PET-OMat-S (machine-learned potential) predicts that As substituting for Ge (3-fold site) in La2Pt2Ge3 (P21/m) (1 in 12) has a substitution energy of -0.32 eV.